Computed values

revTPSS run on BeHg₃S₄ (P4̄3m, no. 215) finished: hole conductivity effective mass (directional harmonic mean) = 0.893 m_e
LDA run on BaSrAg₂Sb₂Se₆ (Pm, no. 6) finished: hole conductivity effective mass (directional harmonic mean) = 0.810 m_e
r²SCAN run on Cd₂Hg₂ZnTe₅ (I4̄m2, no. 119) finished: hole conductivity effective mass (directional harmonic mean) = 0.114 m_e
r²SCAN run on PtIBrCl (C2, no. 5) (remark: doubtful) finished: hole conductivity effective mass (directional harmonic mean) = 5.375 m_e
PBEsol run on Sn₃SiO₈ (P3, no. 143) (remark: doubtful) finished: hole conductivity effective mass (directional harmonic mean) = 4.290 m_e
LDA run on LaBiO₄ (C2/c, no. 15) finished: hole conductivity effective mass (directional harmonic mean) = 2.345 m_e
PBEsol run on Ir₄Sb₃AsS₄ (R3, no. 146) finished: hole conductivity effective mass (directional harmonic mean) = 0.458 m_e, IrSbS–IrAsS mixing energy (P213 endmembers as reference) = 21.93 meV per atom
r²SCAN run on LiTaCoAl (F4̄3m, no. 216) finished: hole conductivity effective mass (directional harmonic mean) = 0.469 m_e
rVV10 run on WMo2S4Te2 (Cm) finished: hole conductivity effective mass (directional harmonic mean) = 1.003 m_e, polycrystalline shear modulus in the Voigt-Reuss-Hill approximation = 29.38 GPa, Young's modulus (Voigt–Reuss–Hill average) = 73.79 GPa, Poisson's ratio νH in the Hill approximation = 0.256
r2SCAN+D3(BJ)-ATM run on Hf₃Zr₂Se₁₀ (C2/m, no. 12) finished: hole conductivity effective mass (directional harmonic mean) = 0.271 m_e
r2SCAN+D3(BJ) run on CdI2-type SiS₂ (P3̄m1, no. 164), 2D sheet, 2 layers (remark: doubtful: two programs disagree under rVV10) finished: hole conductivity effective mass (directional harmonic mean) = 0.337 m_e
rVV10 run on C₂N₂H₅Cl (Cmc2₁, no. 36) (remark: doubtful) finished: hole conductivity effective mass (directional harmonic mean) = 5.444 m_e